amorphous Si3N4 with 4.3 NH2 and 4.3 NH per nm², etch step (*N)2SiF2 + HF(g) + NH3(g) → (*N)SiF3 + *NH + NH3(g) (HF breaking the Si-N back bond, with NH3 as the proton's relay; once the site has reacted with 1 HF), at the Si that starts bonded to F at 1.59, F at 1.60, N at 1.71 and N at 1.73 Å, whose 1.71 Å bond breaks, 1.16 nm² cell / rev-vdW-DF2//r²SCAN+rVV10 (remark: not checked against measurements; a better way to the gas may need less; its edge-sharing tetrahedra may be unusually reactive; one patch of a glass that a learned potential made; one site of one small amorphous model; the surface is metastable, as it has a lower form) / desorption energy E_des of the volatile product 0.27 eV
hydroxylated α-cristobalite SiO2(101) (single silanols, 4.9 OH/nm²), reaction O-AlEt2* + H2O2 → O-AlEt(OOH)* + C2H6 (co-reactant's ligand exchange; following O-H* + AlEt3 → O-AlEt2* + C2H6; the grafted Al is bonded to one O and one OH of the surface), 1.63 nm² cell / r²SCAN+rVV10 (remark: not checked against measurements; includes a rearrangement after desorption) / volatile by-product desorption energy -0.08 eV